[RPBE] Mo_Ni substitutional defect at the (110) twin boundary of MnP-type NiSi, 1.47 solute atoms per nm² (remark: not checked against measurements): segregation energy relative to the equivalent site in bulk NiSi (negative if bound), most stable site = -0.40 eV